ZnCu₅S₄Te₂ (space group P3m1, No. 156) by PBE+D3(BJ) → N(E) within ~0.4 eV of EF 0.416 states/eV per atom